When rutile VO2 (P42/mnm) is calculated with PBEsol, the magnetic moment is 0.3 μB/atom.
When Mn2InSbO6 (R3) is calculated with r²SCAN+U, the magnetic moment is 0.0 μB/atom.
We ran PBEsol on BiSe2 (P-3m1) and found that its magnetic moment is 0.0 μB/atom.
When CsAgS (P4/nmm) is calculated with rev-vdW-DF2, the magnetic moment is 0.0 μB/atom.